First-principles data

r2SCAN+rVV10 with HSE06 band edges gives GaSb(111)A grown on BaMg2Bi2(0001), lattice match 2 a valence-band edge of GaSb above that of BaMg2Bi2 of 0.0542 eV and a conduction-band edge of GaSb above that of BaMg2Bi2 of 0.0984 eV.

r2SCAN+rVV10 with HSE06 band edges predicts that MgO(100) grown on Cs2O(10-14), lattice match 3 has a valence-band edge of MgO above that of Cs2O of -1.10 eV and a conduction-band edge of MgO above that of Cs2O of 3.32 eV.

r2SCAN+rVV10 with HSE06 band edges predicts that CaF2(111) grown on K2PdCl6(111) has a valence-band edge of CaF2 above that of K2PdCl6 of -1.29 eV and a conduction-band edge of CaF2 above that of K2PdCl6 of 6.06 eV.

r2SCAN+rVV10 with HSE06 band edges predicts that InGaSb2(100) [zincblende (110)] grown on SiC2N4(100) has a valence-band edge of InGaSb2 above that of SiC2N4 of 2.16 eV and a conduction-band edge of InGaSb2 above that of SiC2N4 of -3.29 eV.

r2SCAN+rVV10 with HSE06 band edges predicts that CsF(110) grown on ferroelectric orthorhombic ZrO2(110) has a valence-band edge of CsF above that of ZrO2 of -1.46 eV and a conduction-band edge of CsF above that of ZrO2 of 0.380 eV.

r2SCAN+rVV10 with HSE06 band edges predicts that CaF2(111) grown on NaLuS2(0001) has a valence-band edge of CaF2 above that of NaLuS2 of -5.03 eV and a conduction-band edge of CaF2 above that of NaLuS2 of 1.21 eV.

r2SCAN+rVV10 with HSE06 band edges predicts that Fm-3m NaI(100) on F-43m BP(100) has a valence-band edge of NaI above that of BP of -0.735 eV and a conduction-band edge of NaI above that of BP of 1.78 eV.

r2SCAN+rVV10 with HSE06 band edges gives WSe2(0001) grown on rhombohedral Al2O3(0001) a valence-band edge of WSe2 above that of Al2O3 of 2.31 eV and a conduction-band edge of WSe2 above that of Al2O3 of -4.47 eV.

r2SCAN+rVV10 with HSE06 band edges gives CdBr2(0001) [4H polytype] grown on La2O2Se(0001), lattice match 2 a valence-band edge of CdBr2 above that of La2O2Se of -3.05 eV and a conduction-band edge of CdBr2 above that of La2O2Se of -2.43 eV.

r2SCAN+rVV10 with HSE06 band edges gives CdF2(111) grown on ScPO4(100) a valence-band edge of CdF2 above that of ScPO4 of -0.746 eV and a conduction-band edge of CdF2 above that of ScPO4 of -2.23 eV.

r2SCAN+rVV10 with HSE06 band edges predicts that CaI2(0001) grown on rhombohedral InSe(0001), lattice match 2 has a valence-band edge of CaI2 above that of InSe of -1.31 eV and a conduction-band edge of CaI2 above that of InSe of 1.84 eV.

r2SCAN+rVV10 with HSE06 band edges gives I-42d ZnCN2(110) on P63mc CdS(11-20) a valence-band edge of ZnCN2 above that of CdS of -0.787 eV and a conduction-band edge of ZnCN2 above that of CdS of 1.94 eV.